Computed values

OFR2 predicts that SnAu2F8 (P-1) (remark: doubtful) has an electron effective mass m* of 3.46 m_e.

r2SCAN meta-GGA predicts that Cs2SeTeS (Cc, No. 9) has an electron effective mass m* of 0.56 m_e.

OFR2 gives KMgSbBr5Cl (P1, No. 1) (remark: doubtful) an electron effective mass m* of 1.00 m_e.

vdW-DF3-opt2 predicts that CaP4 (P21/c) has an electron effective mass m* of 0.71 m_e.